First-principles data

At the LAK on r²SCAN geometries level, an O atom (bonded to 1 In and 3 Zn; 3.76 Å from the defect) at interstitial H (charge -1; as a hydroxyl; nearest metals Ga at 2.4 Å, In at 2.5 Å, Zn at 2.6 Å, In at 2.6 Å and Ga at 3.5 Å) in a-InGaZnO4 model prepared by cooling at 3 K/ps (remark: such values missed their lab check; a learned potential made the glass; metals trap two of the electrons, and in HSE06 such forms are almost never as stable as charge +1; includes a lasting rearrangement of the glass; the sign means little, as η is near 1) shows a quadrupole coupling C_Q of ¹⁷O of -1.21 MHz. At the LAK on r²SCAN geometries level, an O atom (bonded to 2 In, 1 Ga and 1 Zn; 3.94 Å from the defect) at interstitial H (charge -1; as H on metal; nearest metals In at 1.8 Å, In at 1.9 Å, Ga at 3.1 Å, Ga at 3.3 Å and In at 3.3 Å) in amorphous 10:1:1 indium-gallium-zinc oxide (remark: such values missed their lab check; a learned potential made the glass; usually not the lowest form at this charge; includes a lasting rearrangement of the glass) shows a quadrupole coupling C_Q of ¹⁷O of -2.82 MHz.